First-principles data

r²SCAN+U run on rhombohedral Ba3Ni2SeO9 (space group R3m, no. 160) finished: net magnetic moment μ = 0.00 Bohr magnetons per atom
r2SCAN meta-GGA run on trigonal MgMnVO3 (space group P3m1, no. 156) finished: net magnetic moment μ = 0.00 Bohr magnetons per atom
DFT (PBEsol) run on MgCuZn3 (space group P1) finished: net magnetic moment μ = 0.00 Bohr magnetons per atom
r²SCAN+rVV10 run on monoclinic Nb2Te5 (space group P2_1/m, no. 11) finished: net magnetic moment μ = 0.00 Bohr magnetons per atom
r2SCAN meta-GGA run on ScNi2SiB2 (space group Cmmm) finished: net magnetic moment μ = 0.00 Bohr magnetons per atom
r²SCAN+U run on orthorhombic Ni3NbO6 (space group Pbcn, no. 60) finished: net magnetic moment μ = 0.00 Bohr magnetons per atom
r2SCAN meta-GGA run on SrMg2O3 (space group C2/m) finished: net magnetic moment μ = 0.00 Bohr magnetons per atom
HSE06 hybrid DFT run on tetragonal SnTcO4 (space group I4_1md, no. 109) finished: net magnetic moment μ = 0.00 Bohr magnetons per atom